Simulation summary

Within PET-OMAD-S (machine-learned potential), SnGe₃Si₈ in P3m1 is found to have a G_VRH of 41.87 GPa, an E_Hill of 106.0 GPa, an elastic modulus C11 of 137.1 GPa, an elastic modulus C12 of 46.00 GPa, an elastic modulus C13 of 40.49 GPa and an elastic modulus C33 of 149.7 GPa.
Ti₂NiAl₃ in R3̄m was studied in DFT-HSE06, where its G_VRH equals 102.8 GPa, its E_Hill equals 247.3 GPa, its elastic modulus C11 equals 270.8 GPa, its elastic modulus C12 equals 52.62 GPa, its elastic modulus C13 equals 78.25 GPa and its elastic modulus C33 equals 293.8 GPa.
Within PET-MAD-S 1.6+D3(BJ) (machine-learned potential), HfZr₃S₈ in Pm is found to have a G_VRH of 21.28 GPa, an E_Hill of 53.72 GPa, a max. Γ phonon freq. (computed cell) of 350.9 1/cm, a formation energy referenced to the R3̄m phases of HfS₂ and ZrS₂ of -0.304 meV/atom and an isotropic Poisson ratio (VRH) of 0.263.
ZrTiFe₄ in F4̄3m was studied in SevenNet-0 (machine-learned potential), where its G_VRH equals 52.62 GPa, its E_Hill equals 142.2 GPa, its elastic modulus C11 equals 218.4 GPa, its elastic modulus C12 equals 129.4 GPa, its elastic modulus C44 equals 58.83 GPa and its isotropic Poisson ratio (VRH) equals 0.351.
Within MACE-MPA-0 (machine-learned potential), Y2Hf2RuIr3 in I4mm is found to have a G_VRH of 49.92 GPa, an E_Hill of 135.4 GPa, a max. Γ phonon freq. (computed cell) of 183.1 1/cm, a formation energy referenced to the P4/mmm phases of YHfIr₂ and YHfRu₂ of -17.34 meV/atom, an isotropic Poisson ratio (VRH) of 0.357 and a longitudinal wave velocity of the polycrystalline aggregate of 4.091 km s⁻¹.
Within PET-OMAD-S (machine-learned potential), Ga₄AlBN₆ in R3 is found to have a G_VRH of 122.1 GPa, an E_Hill of 305.8 GPa, an elastic modulus C11 of 382.4 GPa, an elastic modulus C12 of 140.4 GPa, an elastic modulus C13 of 100.9 GPa and an elastic modulus C33 of 401.3 GPa.
CuInSiSe₄ in I4̄ was studied in PET-MAD-S 1.6 (machine-learned potential), where its G_VRH equals 20.54 GPa, its E_Hill equals 52.30 GPa, its elastic modulus C11 equals 57.27 GPa, its elastic modulus C12 equals 21.32 GPa, its elastic modulus C13 equals 33.67 GPa and its elastic modulus C33 equals 56.62 GPa.
MgCu2SnTe3Se in Cm was studied in DFT-PBEsol, where its G_VRH equals 18.37 GPa, its E_Hill equals 49.25 GPa, its isotropic Poisson ratio (VRH) equals 0.340, its longitudinal wave velocity of the polycrystalline aggregate equals 3.726 km s⁻¹, its transverse elastic wave velocity in the polycrystal equals 1.833 km s⁻¹ and its Θ_D (elastic) equals 202.3 K.
NaCdP in F-43m was studied in SOGGA, where its G_VRH equals 31.38 GPa, its E_Hill equals 78.62 GPa, its elastic modulus C11 equals 99.87 GPa, its elastic modulus C12 equals 29.50 GPa and its elastic modulus C44 equals 29.08 GPa.
Within PET-OMat-S (machine-learned potential), TiSnS4 in I-4 is found to have a G_VRH of 6.56 GPa, an E_Hill of 16.25 GPa, an elastic modulus C11 of 18.00 GPa, an elastic modulus C12 of 0.13 GPa, an elastic modulus C13 of 11.12 GPa and an elastic modulus C33 of 26.29 GPa.
In₃Al₂P₄Bi in R3m was studied in PET-MAD-S 1.6 (machine-learned potential), where its G_VRH equals 28.93 GPa, its E_Hill equals 75.13 GPa, its elastic modulus C11 equals 103.6 GPa, its elastic modulus C12 equals 42.05 GPa, its elastic modulus C13 equals 37.19 GPa and its elastic modulus C33 equals 119.5 GPa.
Within PET-OMat-S (machine-learned potential), SrZrCu2 in P4/mmm is found to have a G_VRH of 25.74 GPa, an E_Hill of 67.00 GPa, an elastic modulus C11 of 90.06 GPa, an elastic modulus C12 of 44.49 GPa, an elastic modulus C13 of 32.49 GPa and an elastic modulus C33 of 107.7 GPa.
Within PET-OMat-S (machine-learned potential), AgCuZnSiTeSe₃ in P1 is found to have a G_VRH of 20.56 GPa, an E_Hill of 54.52 GPa, a max. Γ phonon freq. (computed cell) of 356.5 1/cm, a formation energy referenced to the I4̄ phases of AgCuZnSiSe₄ and AgCuZnSiTe₄ of 10.09 meV/atom, an isotropic Poisson ratio (VRH) of 0.326 and a longitudinal wave velocity of the polycrystalline aggregate of 3.877 km s⁻¹.
CsAcSSe in R3m was studied in DFT-PBEsol, where its G_VRH equals 15.22 GPa, its E_Hill equals 39.42 GPa, its elastic modulus C11 equals 60.07 GPa, its elastic modulus C12 equals 23.37 GPa and its elastic modulus C13 equals 17.16 GPa.
Ba4SSe3 in P4/mmm was studied in PET-OMat-S (machine-learned potential), where its G_VRH equals 21.46 GPa, its E_Hill equals 53.80 GPa, its elastic modulus C11 equals 63.30 GPa, its elastic modulus C12 equals 31.55 GPa, its elastic modulus C13 equals 14.14 GPa and its elastic modulus C33 equals 80.95 GPa.
AlPSnS in P3m1 was studied in PET-OMat-S+D3(BJ) (machine-learned potential), where its G_VRH equals 24.56 GPa, its E_Hill equals 59.64 GPa, its elastic modulus C11 equals 111.4 GPa, its elastic modulus C12 equals 24.23 GPa, its elastic modulus C13 equals 11.77 GPa and its elastic modulus C33 equals 38.51 GPa.